r²SCAN predicts that gold dialuminide (AuAl<sub>2</sub>) (Fm-3m, No. 225) (CaF2 prototype, tensile axis ∥ [100], all other σ<sub>ij</sub> = 0) has a dilatation at 1% applied strain in tension of 0.2 %, a dilatation at 2.5% applied strain in tension of 0.5 %, a dilatation at 5% applied strain in tension of 1.0 %, a dilatation at 7.5% applied strain in tension of 1.6 %, a dilatation at 10% applied strain in tension of 2.1 % and a dilatation at 12.5% applied strain in tension of 2.8 %.

r²SCAN gives an ordered alloy with Be on 1 of 8 Ga sites in gallium monoarsenide (GaAs) (F-43m, No. 216) (electrically neutral F-43m cell of Ga<sub>7</sub>BeAs<sub>8</sub>, shear loading along [11-2] on (111), fully relaxed apart from the imposed shear) a change in volume when sheared to 42% strain of -4.0 % and a change in volume when sheared to 45.5% strain of -4.9 %.

r²SCAN gives gallium sesquioxide (Ga<sub>2</sub>O<sub>3</sub>) (C2/m, No. 12) (β-Ga2O3-type structure, b < c < a, β = 104°, equibiaxial tensile strain in the (010) plane, relaxed along the plane normal) (remark: past the first instability in r2SCAN) a relative volume change at 8% biaxial strain of 12.7 %, a relative volume change at 8.5% biaxial strain of 13.6 %, a relative volume change at 9% biaxial strain of 14.5 %, a relative volume change at 10% biaxial strain of 16.4 %, a relative volume change at 11% biaxial strain of 18.5 % and a relative volume change at 12% biaxial strain of 20.7 %.

r²SCAN gives Si (Fd-3m) (in shear on (111) along [1-10], other stresses relaxed) a change in volume when sheared to 1.4% strain of 0.0 %, a change in volume when sheared to 3.5% strain of 0.0 %, a change in volume when sheared to 7% strain of -0.1 %, a change in volume when sheared to 10.5% strain of -0.3 %, a change in volume when sheared to 14% strain of -0.5 % and a change in volume when sheared to 17.5% strain of -1.0 %.

r²SCAN gives aluminium (Al) (Fm-3m, No. 225) (tensile axis [100], superimposed isotropic tension held at 2 GPa, remaining stresses relaxed, with the hydrostatically expanded crystal as the stress and strain reference) (remark: past the first instability in r2SCAN) a dilatation at 35% applied strain in tension of 24.0 %.

r²SCAN predicts that RuAl (Pm-3m) (under a constant hydrostatic tension of 2 GPa, in tension along [111], other stresses relaxed, stress and strain counted from the hydrostatic state) (remark: run without spin, though a magnetic state lies lower at the highest stress; past the first instability in r2SCAN) has a dilatation at 15% applied strain in tension of 6.9 %, a dilatation at 17.5% applied strain in tension of 7.8 %, a dilatation at 20% applied strain in tension of 8.7 % and a dilatation at 22.5% applied strain in tension of 9.5 %.

GGA-PBEsol gives Co (P63/mmc) (under a constant hydrostatic pressure of 4 GPa, in tension along [2-1-10], other stresses relaxed, stress and strain counted from the hydrostatic state) a dilatation at 1% applied strain in tension of 0.4 %, a dilatation at 2.5% applied strain in tension of 1.0 %, a dilatation at 5% applied strain in tension of 1.9 %, a dilatation at 6.2% applied strain in tension of 2.2 %, a dilatation at 7.5% applied strain in tension of 2.5 % and a dilatation at 8.4% applied strain in tension of 2.6 %.

r²SCAN gives strontium titanium trioxide (SrTiO<sub>3</sub>) (Pm-3m, No. 221) (cubic perovskite structure, in tension along [100], other stresses relaxed) (remark: in r2SCAN the structure is unstable, or nearly so, even before it's strained) a dilatation at 30% applied strain in tension of 19.8 %.

r²SCAN predicts that hafnium(III) nitride (HfN) (Fm-3m, No. 225) (under uniaxial tension along [100], all other stress components relaxed) has a dilatation at 1% applied strain in tension of 0.7 %, a dilatation at 2.5% applied strain in tension of 1.7 %, a dilatation at 5% applied strain in tension of 3.5 % and a dilatation at 7.5% applied strain in tension of 5.3 %.

r²SCAN gives carbon (C) (Fd-3m, No. 227) (under uniaxial tension along [211], all other stress components relaxed) a dilatation at 15% applied strain in tension of 13.5 %.

r²SCAN predicts that elemental ruthenium (Ru) (P6<sub>3</sub>/mmc, No. 194) (under uniaxial compression along [0001], all other stress components relaxed) has a relative volume change at 12% compressive strain of -2.5 %, a relative volume change at 14% compressive strain of -1.6 %, a relative volume change at 16% compressive strain of -0.1 % and a relative volume change at 18% compressive strain of 3.4 %.

r²SCAN gives zinc monoxide (ZnO) (P6<sub>3</sub>mc, No. 186) (B4 structure, tensile axis ∥ [2-1-10], uniaxial stress state) a dilatation at 1% applied strain in tension of 0.3 %, a dilatation at 2.5% applied strain in tension of 0.6 %, a dilatation at 5% applied strain in tension of 0.9 %, a dilatation at 7.5% applied strain in tension of 1.1 %, a dilatation at 10% applied strain in tension of 1.0 % and a dilatation at 12.5% applied strain in tension of 0.6 %.